First-principles data

Formula; Space group; Case; Theory; Calculated Eg [eV]; measured
Al5GaSe6; -; sheet; MS2; 2.33; -
Sn2AsI; R-3m; (11-20) facet, film 6.4 angstroms in thickness; RPBE; 0.00; -
hexagonal diamond Sn; -; (0001) facet, 7.6-Å-thick slab passivated with hydrogen; LDA; 0.17; bulk Sn (α, Fd-3m): band gap 0.0 eV (300 K)
cristobalite SiO2; P41212; -; HSE; 7.36; SiO2 (quartz, P3121): band gap 9.3 eV (single crystal, 298 K, indirect)